RbCoO2 (I-42d), transition: Néel by r²SCAN+rVV10 fit to orders, Monte Carlo => Néel temperature by the fit to orders 747 K
Ni2PtO4 (Cmmm), transition: Néel by r²SCAN+U fit to orders, Monte Carlo => Néel temperature by the fit to orders 234 K